formula; symmetry; system; theory; remark; result
3C-SiC; -; Ir-for-Si substitution (Ir_Si), q = +1, n_def = 1 × 10²⁰ cm⁻³, no scattering by free carriers; r2SCAN + T-matrix and Boltzmann transport; "this method missed its lab check on dopants that give free carriers; the defect's scattering is probably a little low"; "kL (T = 300 K, boundary scattering length 20 nm) 30.5 W m-1 K-1; kL (T = 300 K, boundary scattering length 100 nm) 67.5 W m-1 K-1; kL (T = 300 K, boundary scattering length 1000 nm) 105 W m-1 K-1"
diamond-cubic Ge; Fd-3m; substitutional Mo atom (Mo_Ge), defect conc. 1E20/cm³, zero charge, 2 unpaired e⁻; r2SCAN + T-matrix and Boltzmann transport; "this method missed its lab check; leaves out scattering by the defect's spin or reorientation"; "lattice thermal conductivity at 300 K with defect scattering from the mass difference only 58.1 W m-1 K-1; lattice thermal conductivity at 300 K with defect scattering from force-constant changes only 42.0 W m-1 K-1"
wurtzite AlN; -; Co-for-Al substitution (Co_Al), 1 × 10^20 defects per cm^3, each with charge -1 and 3 unpaired electrons, no phonon scattering by free carriers; HSE06 (partly with r2SCAN force constants) + T-matrix and Boltzmann transport; "the same calculation in r2SCAN missed its lab check on dopants that give free carriers; the defect's scattering is probably a little low; leaves out scattering by the defect's spin or reorientation"; "phonon thermal conductivity normal to the c-axis at 300 K 172 W m-1 K-1; κL ∥ c at 300 K 167 W m-1 K-1"
zinc-blende GeSi; F-43m; Ta-for-Si substitution (Ta_Si), ordered structure, charge state +1, off-center Ta resembling an interstitial–vacancy pair, free-carrier scattering neglected; r2SCAN + T-matrix and Boltzmann transport; "this method missed its lab check on dopants that give free carriers; the real, disordered material conducts heat much less well"; "lattice thermal conductivity (LTC) with 1 × 10^17 defects/cm^3 at T = 300 K 126 W m-1 K-1; kL (300 K, defect conc. 1e18 cm⁻³) 114 W m-1 K-1; 300 K lattice thermal conductivity at a defect density of 1E19 cm-3 71.1 W m-1 K-1; lattice thermal conductivity (LTC) with 1 × 10^20 defects/cm^3 at T = 300 K 27.6 W m-1 K-1"
GaInZnO4; R3m; Na-for-Zn substitution (Na_Zn), ordered approximant, 1e20 defects/cc, each with charge -1, excl. free-carrier scattering, directional avg.; HSE06 (partly with r2SCAN force constants) + T-matrix and Boltzmann transport; "the same calculation in r2SCAN missed its lab check on dopants that give free carriers; the change in the bonds probably reaches beyond the atoms calculated; the real, disordered material conducts heat much less well"; lattice thermal conductivity at 300 K with defect scattering from the mass difference only 24.2 W m-1 K-1
α-Al2O3; R-3c; Ga-for-Al substitution (Ga_Al), 1E20 defects/cm3 of charge -2, Ga relaxes away from the ideal site, phonon scattering by carriers not included; r2SCAN + T-matrix and Boltzmann transport; "this method missed its lab check on dopants that give free carriers; the defect's scattering is probably a little low; may not be converged in the phonon mesh"; "phonon thermal conductivity normal to the c-axis at 300 K 26.6 W m-1 K-1; κL ∥ c at 300 K 27.0 W m-1 K-1"
cubic diamond (C); -; substitutional H atom (H_C), 1E20 defects/cm3 of charge +1, H relaxes away from the ideal site, phonon scattering by carriers not included; r2SCAN + T-matrix and Boltzmann transport; this method missed its lab check on dopants that give free carriers; "kL (T = 300 K, boundary scattering length 20 nm) 60.2 W m-1 K-1; kL (T = 300 K, boundary scattering length 100 nm) 154 W m-1 K-1; kL (T = 300 K, boundary scattering length 1000 nm) 319 W m-1 K-1"
rock-salt MgO; -; H in an interstitial position (H_i), q = -1, n_def = 1 × 10²⁰ cm⁻³, no scattering by free carriers; HSE06 (partly with r2SCAN force constants) + T-matrix and Boltzmann transport; "the same calculation in r2SCAN missed its lab check on dopants that give free carriers; the defect's scattering is probably a little low"; κ_lat at 300 K with defect-induced IFC changes alone (defect mass set to zero) 41.3 W m-1 K-1
c-Si; -; C in an interstitial position (C_i), neutral, defect concentration 1 × 10²⁰ cm⁻³; PBEsol (partly with r2SCAN force constants) + T-matrix and Boltzmann transport; "the same calculation in r2SCAN missed its lab check; rough, as its electronic state depends on the k-points; rough, as it relaxed to another structure than r2SCAN's; that move may be an artifact of one k-point; rough, as its distortion may be an artifact of one k-point"; "kL (T = 300 K, boundary scattering length 20 nm) 11.1 W m-1 K-1; kL (T = 300 K, boundary scattering length 100 nm) 19.0 W m-1 K-1; kL (T = 300 K, boundary scattering length 1000 nm) 26.2 W m-1 K-1"
β-Ga2O3; -; Sn-for-Ga substitution (Sn_Ga), q = +1 defect on the Ga(oct) site, excl. free-carrier scattering, directional avg.; HSE06 (partly with r2SCAN force constants) + T-matrix and Boltzmann transport; "the same calculation in r2SCAN missed its lab check on dopants that give free carriers; the defect's scattering is probably a little low"; "lattice thermal conductivity (LTC) with 1 × 10^17 defects/cm^3 at T = 300 K 16.2 W m-1 K-1; kL (300 K, defect conc. 1e18 cm⁻³) 16.2 W m-1 K-1; 300 K lattice thermal conductivity at a defect density of 1E19 cm-3 16.2 W m-1 K-1; lattice thermal conductivity (LTC) with 1 × 10^20 defects/cm^3 at T = 300 K 15.4 W m-1 K-1; lattice thermal conductivity κL (300 K, 1e21 defects/cm³) 11.8 W m-1 K-1"
wurtzite GaN; -; Be-for-Ga substitution (Be_Ga), charge state -1, free-carrier scattering neglected, defect concentration 1 × 10²⁰ cm⁻³, directionally averaged; HSE06 (partly with r2SCAN force constants) + T-matrix and Boltzmann transport; "the same calculation in r2SCAN missed its lab check on dopants that give free carriers; the defect's scattering is probably a little low"; lattice thermal conductivity at 300 K with defect scattering from force-constant changes only 173 W m-1 K-1